DFT results

CaCo₂GeP (I4mm) by r2SCAN+rVV10 => volume per atom 14.7 Å³ per atom
Li₂HgTe₂ (I4/mmm) by r2SCAN+D3(BJ) => calculated lowest direct bandgap 0.714 eV
Mo₂RhNi (Pmmm) by r2SCAN meta-GGA (remark: without LO-TO splitting) => highest Γ-point phonon frequency 243 1/cm
Al₃NPAs (Imm2), at 2.5 GPa by BLYP => volume per atom 18.0 Å³ per atom
LiCdPTe4 (I-4) by HSE06 hybrid DFT => volume per atom 34.3 Å³ per atom
ZnAlGaO4 (Imma) by HSE06 hybrid DFT => calculated energy band gap 5.11 eV
HfSnS4 (P-3m1), +0.5% biaxial strain in the (0001) plane by r2SCAN+D3(BJ) => volume per atom 22.7 Å³ per atom
HfRuI₄Br₂ (C2/m) by TPSSh => calculated energy band gap 2.19 eV